Co<sub>2</sub>F<sub>7</sub>Ga (P2<sub>1</sub>2<sub>1</sub>2, orthorhombic) | r2SCAN+U | highest magnetic moment on any atom: 2.63 μ_B | volume magnetization μ<sub>0M</sub>: 0.00 T | FM stabilisation energy against the most favourable competing order: -12 meV per magnetic atom